Simulation summary

| Crystal | Case | Method | Remark | Rising-edge energy at 0.25 Mb in the O K-edge absorption spectrum [eV] | Intensity-weighted mean energy of the O K-edge absorption (528–548 eV) [eV] | Energy of the 1st of 2 peaks in the oxygen K-edge X-ray absorption spectrum [eV] | Energy of the 2nd of 2 peaks in the O K-edge XANES [eV] |
|---|---|---|---|---|---|---|---|
| low-density amorphous structure of InGaZnO4 at 4.75 grams per cubic centimetre | O atom (neighbours Zn at 1.91 Å (which has 4 O), Zn at 1.96 Å (4 O), In at 2.09 Å (5 O)), defect-free, quenched sample 2, 1 eV broadening, energy scale calibrated to ZnO's measured peak | LAK with a full core hole on r2SCAN geometries | such values missed their lab check; a learned potential made the glass | 531.23 | 538.34 | 534.5 | 540.2 |